Calculated properties

ωB97X-D3(BJ) gives gaseous CoCp(CO)(thf)⁺ (doublet, cation of: carbonyl(cyclopentadienyl)(tetrahydrofuran)cobalt) a q_Hirshfeld(Co) of 0.19 e, a net Hirshfeld charge on the C₅H₅ ligand of 0.29 e, a Hirshfeld charge on the CO ligand of 0.15 e, a Hirshfeld charge on the tetrahydrofuran ligand of 0.37 e, a net Hirshfeld spin population at the Co site of 0.96 and a Hirshfeld spin population of the cyclopentadienyl (Cp) group of 0.01.
ωB97X-D3(BJ) gives gaseous CoH(cod) (name: (1,5-cyclooctadiene)hydridocobalt) (remark: a ground state's spin is unsure) a q_Hirshfeld(Co) of 0.07 e, a Hirshfeld charge q of the H atom bonded only to the central Co of -0.23 e, a Hirshfeld fragment charge, 1,5-cyclooctadiene of 0.17 e, a net Hirshfeld spin population at the Co site of 2.06, a Hirshfeld spin population ρ_spin of the single-atom H substituent on the central Co of 0.00 and a Hirshfeld spin population on the 1,5-cyclooctadiene ligand of -0.06.